Q: What does PBEsol give for Au3 Ta1 Zn2 [P4/mmm]?
A: The density of states within about 0.2 eV of the Fermi level is 0.346 states/eV per atom, the Drude plasma energy (mean over directions) is 6.766 eV, the Drude plasma energy (in the basal plane) is 7.470 eV, the Drude plasma energy (along c) is 5.072 eV, the resistivity times mean free path, ρλ (mean over directions) is 9.813 10⁻¹⁶ Ω m² and the resistivity times mean free path, ρλ (in the basal plane) is 8.081 10⁻¹⁶ Ω m².

Task: estimate the PBEsol result for B4 Nb2 V1 [Immm].
Answer: density of states within about 0.2 eV of the Fermi level 0.370 states/eV per atom, shear modulus (Hill average) 213.0 GPa, Young's modulus (Hill average) 510.6 GPa, Poisson's ratio (Hill average) 0.199, longitudinal speed of sound in a polycrystal 9.119 km/s and transverse speed of sound in a polycrystal 5.591 km/s